{"formula": "thermal ALD of Mo on Mo(110) from Mo(CO)6, then CH3CH2OH", "case": "doses: 10 Pa for 2 s then 100 Pa for 10 s, with 5 s purges", "xc": "a mean-field microkinetic model on rev-vdW-DF2 (worse than guessing on published processes)", "remark": "this model missed its lab check; the model has no sink for the precursor's carbon, so any that stays limits growth; saturation is unsure, as dense layers rebuild the surface; no growth of Mo, with solid C favoured; that may be false, as this functional puts deposition too far uphill; not yet steady", "net growth per cycle of molybdenum at a deposition temperature of 100 °C [atoms/nm²]": 0.072}